* Ba2CaS3 [P-3m1, No. 164], in the Ba2SrS3 lattice: r²SCAN bulk modulus 39 GPa
* WTaSi4C6 [P3m1, No. 156]: HSE06 density of states within about 0.4 eV of the Fermi level 0.213 states/eV per atom
* NaCaIrH6 [P4/nmm, No. 129], +0.8% equibiaxial strain in (001): DD-RSH-CAM calculated band gap 5.90 eV
* YSO [P1]: HISS hole mass (harmonic mean over directions) 1.686 m_e
* VPt8 [I4/mmm, No. 139]: rSCAN (remark: doubtful: it includes the strain energy of another functional's geometry) formation energy -0.29 eV per atom
* Hf5Zn2Al [I4/mmm, No. 139]: r²SCAN density of states within about 0.2 eV of the Fermi level 0.825 states/eV per atom, shear modulus (Hill average) 50.71 GPa, Young's modulus (Hill average) 132.4 GPa, elastic constant C11 169.8 GPa, elastic constant C12 77.38 GPa, elastic constant C13 98.01 GPa
* CsIH6 [R-3m, No. 166]: LDA volume 16.6 Å³ per atom
* MgMnAu4Zn2 [P4/mmm, No. 123]: PBEsol formation energy -0.27 eV per atom
* MgFeSn2O6 [R3, No. 146]: SevenNet-l3i5 (machine-learned potential) shear modulus (Hill average) 47.91 GPa, Young's modulus (Hill average) 128.3 GPa, elastic constant C11 236.7 GPa, elastic constant C12 119.6 GPa, elastic constant C13 81.12 GPa, elastic constant C33 183.2 GPa
* HfZrNi2Si4 [P4mm, No. 99], under an applied pressure of 6 GPa: r²SCAN density of states within about 0.2 eV of the Fermi level 0.564 states/eV per atom
* In3Ag2Co2Sb3 [P3m1], -3.6% uniaxial strain along [1-100]: rev-vdW-DF2 density of states within about 0.2 eV of the Fermi level 0.599 states/eV per atom, uniaxial stress, positive in tension -2.037 GPa
* CdPbCl6 [R-3, No. 148]: DD-r2SCANH calculated band gap 2.77 eV
* SnTiSe2Te2 [P3m1, No. 156], under an applied pressure of 1.5 GPa: r2SCAN+rVV10 density of states within about 0.2 eV of the Fermi level 0.276 states/eV per atom
* IrCo2CuGa4 [R-3m, No. 166]: HSE06 (remark: doubtful: a missing or small moment may come from starting with too little spin, or none) volume 12.6 Å³ per atom
* Mn4Bi3 [C2/m]: HSE06 calculated band gap 0.00 eV
* PbCdTe2 [P4/mmm, No. 123]: PBEsol formation energy -0.06 eV per atom